Simulation summary

SF6 on alpha-cristobalite SiO2(101) bearing 4.9 surface Si-CH3 groups per nm², adsorbed without dissociation, 0.61/nm²; r2SCAN+rVV10 (remark: not checked against measurements); adsorption energy E_ads (negative = exothermic): -0.22 eV
MeSH adsorbed on amorphous Al2O3 with 7.2 OH per nm², coverage 0.90 per nm², intact; ωB97M-V//r2SCAN+rVV10 (remark: not checked against measurements; one small patch, and a learned potential made the glass; the surface is metastable, as it has a lower form); adsorption energy E_ads (negative = exothermic): -0.80 eV
RuCp2 adsorbed on Si(111), with one H on each top Si atom, adsorbed without dissociation, 0.87/nm²; RPA@PBEsol//r2SCAN+rVV10 (remark: not checked against measurements); adsorption energy E_ads (negative = exothermic): -0.31 eV